| Compound | Symmetry | Case | Theory | Remark | Result |
|---|---|---|---|---|---|
| orthorhombic Fe1 O4 Sn1 Zn1 | Imma | - | r2SCAN | - | magnetic moment 0.00 μB/atom |
| monoclinic O9 P2 Sr2 Ti1 | Cc | - | r2SCAN with HSE06 band edges | only lower bounds | p type limit above valence band 1.77 eV; n type limit below conduction band -0.11 eV |
| NiW0.625Mo0.375O4 | P2/c | disordered solid solution | r2SCAN+U | - | mean sizes of spin moments in atomic spheres (Ni) 1.70 μB |
| Cu2ZnSiSeS3 | Pmn21 | disordered solid solution | r2SCAN | - | volume 18.7 Å³/atom |
| tetragonal As1 Cu1 Mg1 | P4/nmm | point defect Mg_Cu, at the chemical potential limit most favorable to the defect | r2SCAN with HSE06 band edges | further charges may be stable | formation energy with Fermi level at valence band top (charge +1) 1.11 eV; formation energy with Fermi level at valence band top (charge 0) 1.33 eV |
| (31-2)-oriented monoclinic ordered SnTe0.2Se0.8 surface | C2/m | top layer Sn5TeSe4, then Sn5TeSe4 | r2SCAN+rVV10 | - | surface energy 0.32 J/m2 |
| SrGa2Te4 | Cccm | (011) surface, ending in 2 Te over SrGa2 | r2SCAN+rVV10 | - | tensile surface stress averaged over directions 0.6 N/m |
| (10-10)-oriented hexagonal close-packed titanium surface | - | top layer Ti, then Ti | r2SCAN | - | tensile surface stress averaged over directions 1.6 N/m |
| monoclinic Au1 Cu1 Se4 | P21/m | electron trapped by its own lattice distortion | r2SCAN | no self-trapped carrier was found | trapping energy 0.00 eV |
| rhombohedral ordered Mg0.8Hg0.2S | R3m | neutral point defect V_Hg, under mercury-rich conditions | r2SCAN | - | unrelaxed formation energy 2.86 eV |
| (100)-oriented tetragonal Cu2 O8 Sr5 surface | I4/mmm | top layer Sr2O2, then Sr2O2, from the bulk band edges | r2SCAN | - | ionization potential 3.57 eV |
| (10-1)-oriented monoclinic Bi1 S1 Te1 surface | C2/m | top layer a half layer of S, then Bi | r2SCAN+rVV10 | - | tensile surface stress averaged over directions 0.6 N/m |
| rocksalt titanium(III) nitride | - | dilute point defect Sc_Ti | r2SCAN | with a chemical potential of -2.86 eV for the replaced atom | heat of solution from its element -3.21 eV |
| half-Heusler hafnium nickel stannide | F-43m | point defect Sb_Sn | HSE06 | further charges may be stable | transition level above valence band (+1/0) 0.45 eV; transition level below conduction band (+1/0) 0.01 eV |
| tetragonal N2 Sb1 U2 | I4/mmm | - | r2SCAN | - | states at Fermi level with spin-orbit coupling 0.67 per eV per atom |
| (101)-oriented tetragonal Ge1 Mg2 P4 Sn1 surface | I-4 | top layer a half layer of P, then Mg, P and Sn, from the bulk band edges | r2SCAN | - | ionization potential 4.97 eV |